Calculated properties

## monoclinic β-Ga2O3 (C2/m) with 2.5% of the Ga atoms replaced by Mo (9.5×10²⁰ cm⁻³), neutral impurity under periodic boundary conditions, site surrounded by 6 O, cell held at the undoped r2SCAN lattice, without spin-orbit coupling
LAK on r²SCAN geometries results
remark: not checked against measurements; other states lie between the host-like edges
calculated dopant-induced band-gap change ΔEg between host-derived band edges: 0.101 eV

## InAs (F-43m) with a substitutional bismuth concentration of 1.1×10²¹ cm⁻³ (6.25% of the arsenic sublattice), ordered neutral dopants, r2SCAN+rVV10 lattice parameters of the pristine host, spin-orbit coupling neglected
r²SCAN results
remark: the same calculation in HSE06 missed its lab check
calculated dopant-induced band-gap change ΔEg between host-derived band edges: -0.069 eV